| crystal | symmetry | case | functional | remark | result |
|---|---|---|---|---|---|
| 4H-SiC | - | point defect Co(C), polytype 4H, site C(k), defect charge +1, Co off-site after relaxation, similar to interstitial + adjacent vacancy, free-carrier scattering excluded, 1E20 defects/cm3 | PBEsol (partly with r2SCAN force constants) + T-matrix and Boltzmann transport | the same calculation in r2SCAN missed its lab check on dopants that give free carriers; the defect's scattering is probably a little low; from a small supercell, whose images affect the defect strongly; rough, as a distortion around the defect is nearly unstable | avg. phonon-defect scattering rate (ΔIFC only, f = 2 THz) 2.0 ns⁻¹; avg. phonon-defect scattering rate (ΔIFC only, f = 3 THz) 45 ns⁻¹; avg. phonon-defect scattering rate (ΔIFC only, f = 4 THz) 190 ns⁻¹; avg. phonon-defect scattering rate (ΔIFC only, f = 6 THz) 46 ns⁻¹; avg. phonon-defect scattering rate (ΔIFC only, f = 8 THz) 130 ns⁻¹; avg. phonon-defect scattering rate (ΔIFC only, f = 12 THz) 140 ns⁻¹ |
| monoclinic HfO2 | P21/c | Si on Hf's site, neutral, Si relaxed off the site, 1e20 defects/cm³ | HSE06 (partly with r2SCAN force constants) + T-matrix and Boltzmann transport | the same calculation in r2SCAN missed its lab check; the host's anharmonic force constants fit less well than usual | avg. phonon-defect scattering rate (ΔIFC only, f = 1.5 THz) 14 ns⁻¹; avg. phonon-defect scattering rate (ΔIFC only, f = 2 THz) 86 ns⁻¹; avg. phonon-defect scattering rate (ΔIFC only, f = 3 THz) 95 ns⁻¹; avg. phonon-defect scattering rate (ΔIFC only, f = 4 THz) 97 ns⁻¹; avg. phonon-defect scattering rate (ΔIFC only, f = 6 THz) 110 ns⁻¹; avg. phonon-defect scattering rate (ΔIFC only, f = 8 THz) 150 ns⁻¹ |
| zinc-blende InP | - | point defect Y(In), electrically neutral, 1x10^20 defects/cc | PBEsol (partly with r2SCAN force constants) + T-matrix and Boltzmann transport | the same calculation in r2SCAN missed its lab check | avg. phonon-defect scattering rate (ΔIFC only, f = 0.5 THz) 0.17 ns⁻¹; avg. phonon-defect scattering rate (ΔIFC only, f = 1 THz) 5.4 ns⁻¹; avg. phonon-defect scattering rate (ΔIFC only, f = 1.5 THz) 73 ns⁻¹; avg. phonon-defect scattering rate (ΔIFC only, f = 2 THz) 36 ns⁻¹; avg. phonon-defect scattering rate (ΔIFC only, f = 3 THz) 1.4 ns⁻¹ |
| C | Fd-3m | Er on C's site, charge -1, no free-carrier scattering, 1e20 defects/cm³ | r2SCAN + T-matrix and Boltzmann transport | this method missed its lab check on dopants that give free carriers | avg. phonon-defect scattering rate (ΔIFC only, f = 4 THz) 6.2 ns⁻¹; avg. phonon-defect scattering rate (ΔIFC only, f = 6 THz) 94 ns⁻¹; avg. phonon-defect scattering rate (ΔIFC only, f = 8 THz) 900 ns⁻¹; avg. phonon-defect scattering rate (ΔIFC only, f = 12 THz) 120 ns⁻¹; avg. phonon-defect scattering rate (ΔIFC only, f = 16 THz) 180 ns⁻¹; avg. phonon-defect scattering rate (ΔIFC only, f = 24 THz) 140 ns⁻¹ |
| wurtzite GaN | P63mc | Pt on Ga's site, neutral, 3 unpaired electrons, 1e20 defects/cm³ | PBEsol (partly with r2SCAN force constants) + T-matrix and Boltzmann transport | the same calculation in r2SCAN missed its lab check; leaves out scattering by the defect's spin or reorientation | avg. phonon-defect scattering rate (ΔIFC only, f = 1 THz) 0.059 ns⁻¹; avg. phonon-defect scattering rate (ΔIFC only, f = 1.5 THz) 0.39 ns⁻¹; avg. phonon-defect scattering rate (ΔIFC only, f = 2 THz) 2.1 ns⁻¹; avg. phonon-defect scattering rate (ΔIFC only, f = 3 THz) 140 ns⁻¹; avg. phonon-defect scattering rate (ΔIFC only, f = 4 THz) 49 ns⁻¹; avg. phonon-defect scattering rate (ΔIFC only, f = 6 THz) 49 ns⁻¹ |
| wurtzite BeO | - | point defect Cl(O), charge +1, defect conc. 1E20 cm-3, w/o free-carrier scattering | HSE06 (partly with r2SCAN force constants) + T-matrix and Boltzmann transport | the same calculation in r2SCAN missed its lab check on dopants that give free carriers; the defect's scattering is probably a little low | avg. phonon-defect scattering rate (ΔIFC only, f = 3 THz) 0.16 ns⁻¹; avg. phonon-defect scattering rate (ΔIFC only, f = 4 THz) 0.55 ns⁻¹; avg. phonon-defect scattering rate (ΔIFC only, f = 6 THz) 3.5 ns⁻¹; avg. phonon-defect scattering rate (ΔIFC only, f = 8 THz) 22 ns⁻¹; avg. phonon-defect scattering rate (ΔIFC only, f = 12 THz) 62 ns⁻¹; avg. phonon-defect scattering rate (ΔIFC only, f = 16 THz) 63 ns⁻¹ |
| diamond-cubic Ge | Fd-3m | Br on Ge's site, charge +1, no free-carrier scattering, 1e20 defects/cm³ | r2SCAN + T-matrix and Boltzmann transport | this method missed its lab check on dopants that give free carriers; rough, as its electronic state depends on the k-points; rough, as an atom is too loosely held to be harmonic | avg. phonon-defect scattering rate (ΔIFC only, f = 0.5 THz) 0.17 ns⁻¹; avg. phonon-defect scattering rate (ΔIFC only, f = 1 THz) 4.1 ns⁻¹; avg. phonon-defect scattering rate (ΔIFC only, f = 1.5 THz) 130 ns⁻¹; avg. phonon-defect scattering rate (ΔIFC only, f = 2 THz) 100 ns⁻¹; avg. phonon-defect scattering rate (ΔIFC only, f = 3 THz) 89 ns⁻¹; avg. phonon-defect scattering rate (ΔIFC only, f = 4 THz) 75 ns⁻¹ |
| zinc-blende AlP | F-43m | Ge on P's site, charge -1, no free-carrier scattering, 1e20 defects/cm³ | HSE06 (partly with r2SCAN force constants) + T-matrix and Boltzmann transport | the same calculation in r2SCAN missed its lab check on dopants that give free carriers; the defect's scattering is probably a little low | avg. phonon-defect scattering rate (ΔIFC only, f = 1 THz) 0.014 ns⁻¹; avg. phonon-defect scattering rate (ΔIFC only, f = 1.5 THz) 0.076 ns⁻¹; avg. phonon-defect scattering rate (ΔIFC only, f = 2 THz) 0.29 ns⁻¹; avg. phonon-defect scattering rate (ΔIFC only, f = 3 THz) 3.7 ns⁻¹; avg. phonon-defect scattering rate (ΔIFC only, f = 4 THz) 33 ns⁻¹; avg. phonon-defect scattering rate (ΔIFC only, f = 6 THz) 35 ns⁻¹ |
| BN | F-43m | Fe on B's site, charge +1, no free-carrier scattering, 1e20 defects/cm³ | r2SCAN + T-matrix and Boltzmann transport | this method missed its lab check on dopants that give free carriers; the defect's scattering is probably a little low | avg. phonon-defect scattering rate (ΔIFC only, f = 3 THz) 0.077 ns⁻¹; avg. phonon-defect scattering rate (ΔIFC only, f = 4 THz) 0.26 ns⁻¹; avg. phonon-defect scattering rate (ΔIFC only, f = 6 THz) 1.5 ns⁻¹; avg. phonon-defect scattering rate (ΔIFC only, f = 8 THz) 6.0 ns⁻¹; avg. phonon-defect scattering rate (ΔIFC only, f = 12 THz) 75 ns⁻¹; avg. phonon-defect scattering rate (ΔIFC only, f = 16 THz) 110 ns⁻¹ |
| rutile SnO2 | - | point defect F(O), charge +1, defect conc. 1E20 cm-3, w/o free-carrier scattering | r2SCAN + T-matrix and Boltzmann transport | this method missed its lab check on dopants that give free carriers; the defect's scattering is probably a little low | avg. phonon-defect scattering rate (ΔIFC only, f = 1.5 THz) 0.20 ns⁻¹; avg. phonon-defect scattering rate (ΔIFC only, f = 2 THz) 0.82 ns⁻¹; avg. phonon-defect scattering rate (ΔIFC only, f = 3 THz) 9.6 ns⁻¹; avg. phonon-defect scattering rate (ΔIFC only, f = 4 THz) 14 ns⁻¹; avg. phonon-defect scattering rate (ΔIFC only, f = 6 THz) 23 ns⁻¹; avg. phonon-defect scattering rate (ΔIFC only, f = 8 THz) 40 ns⁻¹ |
| zinc-blende InAs | F-43m | P on In's site, charge +2, no free-carrier scattering, 1e20 defects/cm³ | HSE06 (partly with r2SCAN force constants) + T-matrix and Boltzmann transport | the same calculation in r2SCAN missed its lab check on dopants that give free carriers; the defect's scattering is probably a little low | avg. phonon-defect scattering rate (ΔIFC only, f = 0.5 THz) 0.016 ns⁻¹; avg. phonon-defect scattering rate (ΔIFC only, f = 1 THz) 0.69 ns⁻¹; avg. phonon-defect scattering rate (ΔIFC only, f = 1.5 THz) 29 ns⁻¹; avg. phonon-defect scattering rate (ΔIFC only, f = 2 THz) 71 ns⁻¹ |
| cubic In2O3 | - | point defect Y(In), In(C2) site, charge q = 0, n_def = 1e20 cm⁻³ | PBEsol (partly with r2SCAN force constants) + T-matrix and Boltzmann transport | the same calculation in r2SCAN missed its lab check | avg. phonon-defect scattering rate (ΔIFC only, f = 0.5 THz) 0.0029 ns⁻¹; avg. phonon-defect scattering rate (ΔIFC only, f = 1 THz) 0.045 ns⁻¹; avg. phonon-defect scattering rate (ΔIFC only, f = 1.5 THz) 0.24 ns⁻¹; avg. phonon-defect scattering rate (ΔIFC only, f = 2 THz) 0.97 ns⁻¹; avg. phonon-defect scattering rate (ΔIFC only, f = 3 THz) 6.1 ns⁻¹; avg. phonon-defect scattering rate (ΔIFC only, f = 4 THz) 5.4 ns⁻¹ |